Computed values

Rb2Li2HfSe4 [C222], temperature: 300 by DFT (r2SCAN) → LTC in the direction of easiest heat flow at room temperature from the phonon Boltzmann equation at the r2SCAN level 0.52 W/m·K, lattice contribution to the thermal conductivity along the least conducting axis at room temperature, calculated by solving the BTE with the r²SCAN functional 0.35 W/m·K, ratio of maximum to minimum directional lattice thermal conductivity at room temperature from the Boltzmann transport equation with the r2SCAN functional 1.48, isotopically pure average lattice thermal conductivity at room temperature (r2SCAN, BTE) 0.47 W/m·K, r2SCAN BTE mode-averaged phonon linewidth normalized by frequency at room temperature 4.9 %, off-diagonal share of the lattice thermal conductivity at room temperature from r2SCAN Boltzmann transport 21 %
ZnRbSb2 [#14], temperature: 300 by DFT (r2SCAN) → LTC in the direction of easiest heat flow at room temperature from the phonon Boltzmann equation at the r2SCAN level 0.42 W/m·K, isotopically pure average lattice thermal conductivity at room temperature (r2SCAN, BTE) 0.28 W/m·K, r2SCAN average phonon linewidth-to-frequency ratio at room temperature 5.5 %, r2SCAN coherence fraction κC/(κP + κC) at room temperature 33 %, four-phonon contribution to the total scattering rate of heat-carrying phonons at room temperature (BTE, r2SCAN) 19 %, κ-weighted median phonon MFP (r2SCAN, BTE, 300 K) 7.8 nm
AuBiO3 [#62], temperature: 300 by DFT (r2SCAN) → LTC in the direction of easiest heat flow at room temperature from the phonon Boltzmann equation at the r2SCAN level 6.72 W/m·K, κ_lat along the lowest-conductivity axis (T = 300 K, r²SCAN) 2.86 W/m·K, r2SCAN anisotropy ratio (max/min) of the lattice thermal conductivity κL at room temperature 2.4, isotopically pure average lattice thermal conductivity at room temperature (r2SCAN, BTE) 4.70 W/m·K, r2SCAN average phonon linewidth-to-frequency ratio at room temperature 1.9 %, off-diagonal share of the lattice thermal conductivity at room temperature from r2SCAN Boltzmann transport 5 %
rutile GeO2 [P42/mnm], temperature: 300 by DFT (r2SCAN) → LTC in the direction of easiest heat flow at room temperature from the phonon Boltzmann equation at the r2SCAN level 62.17 W/m·K, κ_lat along the lowest-conductivity axis (T = 300 K, r²SCAN) 38.97 W/m·K, r2SCAN anisotropy ratio (max/min) of the lattice thermal conductivity κL at room temperature 1.6, isotopically pure average lattice thermal conductivity at room temperature (r2SCAN, BTE) 49.28 W/m·K, r2SCAN BTE mode-averaged phonon linewidth normalized by frequency at room temperature 0.9 %, κ-weighted median phonon MFP (r2SCAN, BTE, 300 K) 62.0 nm
TaNa3Cs2O5 [#15], temperature: 300 by DFT (r2SCAN) → LTC in the direction of easiest heat flow at room temperature from the phonon Boltzmann equation at the r2SCAN level 1.62 W/m·K, isotopically pure average lattice thermal conductivity at room temperature (r2SCAN, BTE) 1.13 W/m·K, four-phonon contribution to the total scattering rate of heat-carrying phonons at room temperature (BTE, r2SCAN) 11 %, κ-weighted median phonon MFP (r2SCAN, BTE, 300 K) 7.8 nm
CuGaGe2P4 [P-42m], temperature: 300 by DFT (r2SCAN) → LTC in the direction of easiest heat flow at room temperature from the phonon Boltzmann equation at the r2SCAN level 58.10 W/m·K, lattice contribution to the thermal conductivity along the least conducting axis at room temperature, calculated by solving the BTE with the r²SCAN functional 53.90 W/m·K, ratio of maximum to minimum directional lattice thermal conductivity at room temperature from the Boltzmann transport equation with the r2SCAN functional 1.08, isotopically pure average lattice thermal conductivity at room temperature (r2SCAN, BTE) 62.61 W/m·K, r2SCAN BTE mode-averaged phonon linewidth normalized by frequency at room temperature 0.6 %, off-diagonal share of the lattice thermal conductivity at room temperature from r2SCAN Boltzmann transport 0.0 %
ThRb2Cs3P3 [#12], temperature: 300 by r2SCAN+rVV10 → LTC in the direction of easiest heat flow at room temperature from the phonon Boltzmann equation at the r2SCAN level 0.36 W/m·K, lattice contribution to the thermal conductivity along the least conducting axis at room temperature, calculated by solving the BTE with the r²SCAN functional 0.28 W/m·K, ratio of maximum to minimum directional lattice thermal conductivity at room temperature from the Boltzmann transport equation with the r2SCAN functional 1.27, isotopically pure average lattice thermal conductivity at room temperature (r2SCAN, BTE) 0.32 W/m·K, average frequency-normalised phonon broadening at room temperature from r2SCAN including dispersion interactions 6.6 %, off-diagonal share of the phonon thermal conductivity at room temperature (r2SCAN including dispersion interactions) 40 %
Sc2CaS4 [#12], temperature: 300 by DFT (r2SCAN) → LTC in the direction of easiest heat flow at room temperature from the phonon Boltzmann equation at the r2SCAN level 6.86 W/m·K, isotopically pure average lattice thermal conductivity at room temperature (r2SCAN, BTE) 4.54 W/m·K, four-phonon contribution to the total scattering rate of heat-carrying phonons at room temperature (BTE, r2SCAN) 5 %, κ-weighted median phonon MFP (r2SCAN, BTE, 300 K) 22.7 nm
LiMgVO4 [Cmcm], temperature: 300 by DFT (r2SCAN) → LTC in the direction of easiest heat flow at room temperature from the phonon Boltzmann equation at the r2SCAN level 8.99 W/m·K, isotopically pure average lattice thermal conductivity at room temperature (r2SCAN, BTE) 8.43 W/m·K, four-phonon contribution to the total scattering rate of heat-carrying phonons at room temperature (BTE, r2SCAN) 7 %, κ-weighted median phonon MFP (r2SCAN, BTE, 300 K) 22.6 nm
Be2Na2AsP [#59] by DFT (r2SCAN) → LTC in the direction of easiest heat flow at room temperature from the phonon Boltzmann equation at the r2SCAN level 14.43 W/m·K, κ-weighted median phonon MFP (r2SCAN, BTE, 300 K) 32.8 nm, isotopically pure average lattice thermal conductivity at room temperature (r2SCAN, BTE) 8.87 W/m·K, four-phonon contribution to the total scattering rate of heat-carrying phonons at room temperature (BTE, r2SCAN) 22 %
Ba2OBr2 [#72], temperature: 300 by r2SCAN+rVV10 → LTC in the direction of easiest heat flow at room temperature from the phonon Boltzmann equation at the r2SCAN level 1.76 W/m·K, isotopically pure average lattice thermal conductivity at room temperature (r2SCAN, BTE) 1.17 W/m·K, four-phonon contribution to the total scattering rate of heat-carrying phonons at room temperature (BTE, r2SCAN) 13 %, κ-weighted median phonon MFP (r2SCAN, BTE, 300 K) 8.4 nm
β-Al2TiO5 [Cmcm], temperature: 300, grain: 20 by DFT (r2SCAN) → LTC in the direction of easiest heat flow at room temperature from the phonon Boltzmann equation at the r2SCAN level 13.28 W/m·K, isotopically pure average lattice thermal conductivity at room temperature (r2SCAN, BTE) 12.55 W/m·K, four-phonon contribution to the total scattering rate of heat-carrying phonons at room temperature (BTE, r2SCAN) 9 %, κ-weighted median phonon MFP (r2SCAN, BTE, 300 K) 100.9 nm
VNdO4 [#141] by DFT (r2SCAN) → LTC in the direction of easiest heat flow at room temperature from the phonon Boltzmann equation at the r2SCAN level 11.07 W/m·K, κ-weighted median phonon MFP (r2SCAN, BTE, 300 K) 46.1 nm, isotopically pure average lattice thermal conductivity at room temperature (r2SCAN, BTE) 9.30 W/m·K, four-phonon contribution to the total scattering rate of heat-carrying phonons at room temperature (BTE, r2SCAN) 7 %
AuMgAgO4 [#74], temperature: 300 by DFT (r2SCAN) → LTC in the direction of easiest heat flow at room temperature from the phonon Boltzmann equation at the r2SCAN level 28.43 W/m·K, κ_lat along the lowest-conductivity axis (T = 300 K, r²SCAN) 2.57 W/m·K, r2SCAN anisotropy ratio (max/min) of the lattice thermal conductivity κL at room temperature 11.1, isotopically pure average lattice thermal conductivity at room temperature (r2SCAN, BTE) 16.95 W/m·K, r2SCAN average phonon linewidth-to-frequency ratio at room temperature 1.5 %, off-diagonal share of the lattice thermal conductivity at room temperature from r2SCAN Boltzmann transport 2 %
CaAl2Si2-type Mg2BaAs2, temperature: 300, grain: 50 by DFT (r2SCAN) → LTC in the direction of easiest heat flow at room temperature from the phonon Boltzmann equation at the r2SCAN level 6.68 W/m·K, isotopically pure average lattice thermal conductivity at room temperature (r2SCAN, BTE) 6.24 W/m·K, four-phonon contribution to the total scattering rate of heat-carrying phonons at room temperature (BTE, r2SCAN) 7 %, κ-weighted median phonon MFP (r2SCAN, BTE, 300 K) 38.5 nm, r2SCAN lattice thermal conductivity for 50 nm grains normalized to the bulk value at room temperature 52 %
Mg2CaAs2 [#164], temperature: 300, grain: 50 by r2SCAN+rVV10 → LTC in the direction of easiest heat flow at room temperature from the phonon Boltzmann equation at the r2SCAN level 7.89 W/m·K, isotopically pure average lattice thermal conductivity at room temperature (r2SCAN, BTE) 7.53 W/m·K, four-phonon contribution to the total scattering rate of heat-carrying phonons at room temperature (BTE, r2SCAN) 6 %, κ-weighted median phonon MFP (r2SCAN, BTE, 300 K) 29.7 nm, r²SCAN+vdW ratio κph(50 nm grains)/κph(bulk) at room temperature 57 %